First-principles data

tetragonal ordered Sn0.75Ge0.25 [P-4m2], face: (1 0 3) by r²SCAN+rVV10 → share of the equilibrium shape on {103} 0.0 %